Calculated properties

Cu2BeGeSe4(110) (I-42m) by r²SCAN => specific surface energy 0.45 J m-2
Fe3Co4Ga(100) (P4/mmm) by r²SCAN => specific surface energy 2.50 J m-2
MgV2Mo2S8(001) (Imm2) by r²SCAN => specific surface energy 0.41 J m-2
LiCrMo2O8(001) (P-1) by r2SCAN+U => specific surface energy 0.49 J m-2
Na2CuFeO4 (P2/m), (111) surface by r2SCAN+U => specific surface energy 0.69 J m-2
Cs2Hf3Se6(131) (C2/m) by r2SCAN+rVV10 => specific surface energy 0.38 J m-2
strontium oxyorthosilicate (Sr3SiO5) (I4/mcm), (100) face by r²SCAN => specific surface energy 1.13 J m-2
corundum (aluminum(III) oxide), (0001) face by r²SCAN => specific surface energy 1.88 J m-2 [measured: Al2O3 (R-3c): mean surface energy 1 J/m² (from equilibrium with liquid nickel, sessile drop)]
Mn3Sn2(001) (Pnma) by r²SCAN => specific surface energy 0.95 J m-2
CClF3 (Cmc21), (001) surface by r2SCAN+rVV10 => specific surface energy 0.10 J m-2
Ba3As2P (P-62m), (10-10) surface by r2SCAN+rVV10 => specific surface energy 0.84 J m-2
LaAu2Al3 (P6/mmm), (20-21) surface by r²SCAN => specific surface energy 1.19 J m-2